DFT (r2SCAN) predicts that BaSn(SO4)2 (space group #147) has an elastic constant C15 of -6.1 GPa.
DFT (r2SCAN) predicts that ZrAsTe (space group #71) has an elastic constant C44 of 37.5 GPa, an elastic constant C55 of 85.6 GPa and an elastic constant C66 of 35.0 GPa.
DFT (r2SCAN) predicts that Sr2Au3Ge (space group Pmm2) has an elastic constant C11 of 56.6 GPa, an elastic constant C12 of 36.9 GPa, an elastic constant C13 of 40.9 GPa, an elastic constant C22 of 131 GPa, an elastic constant C23 of 58.7 GPa and an elastic constant C33 of 123 GPa.
DFT (r2SCAN) predicts that monoclinic CuF2 has an elastic constant C44 of 77.2 GPa, an elastic constant C55 of 32.1 GPa, an elastic constant C66 of 32.3 GPa, an elastic constant C15 of -14.2 GPa, an elastic constant C25 of -4.3 GPa and an elastic constant C35 of -26.8 GPa.
DFT (r2SCAN) gives Sb2O5 (space group #65) an elastic constant C11 of 305 GPa, an elastic constant C12 of 165 GPa, an elastic constant C13 of 17.4 GPa, an elastic constant C22 of 375 GPa, an elastic constant C23 of 15.8 GPa and an elastic constant C33 of 662 GPa.
r2SCAN+rVV10 gives La3SnO (space group #2) an elastic constant C44 of 23.8 GPa, an elastic constant C55 of 22.1 GPa, an elastic constant C66 of 26.7 GPa, an elastic constant C14 of -3.6 GPa, an elastic constant C15 of 4.1 GPa and an elastic constant C16 of -6.6 GPa.
DFT (r2SCAN) predicts that AgB2S4O16 (space group #2) has an elastic constant C11 of 26.3 GPa, an elastic constant C12 of 12.8 GPa, an elastic constant C13 of 19.8 GPa, an elastic constant C22 of 76.1 GPa, an elastic constant C23 of 20.4 GPa and an elastic constant C33 of 55.6 GPa.
DFT (r2SCAN) gives Sr2Cu4SbAs3 (space group #115) an elastic constant C11 of 114 GPa, an elastic constant C12 of 57.6 GPa, an elastic constant C13 of 61.1 GPa, an elastic constant C33 of 121 GPa, an elastic constant C44 of 46.1 GPa and an elastic constant C66 of 33.6 GPa.